Computed values

Calculations on the product complex of the gas-phase protolysis Rh(CH2CHCHCH2)Cp + CH3OH → Rh(CH2CHCHCH2)(CH3O) + CpH (in the singlet electronic state) with ωB97X-D3(BJ) yield a Rh-C distance (bond that the reaction breaks) of 2.24 Å, a Rh-C Mayer bond order (bond that the reaction breaks) of 0.98, a H-O distance (bond that the reaction breaks) of 4.52 Å, a H-O Mayer bond order (bond that the reaction breaks) of 0.00, a Rh-O distance (bond that the reaction forms) of 1.95 Å and a Rh-O Mayer bond order (bond that the reaction forms) of 0.64.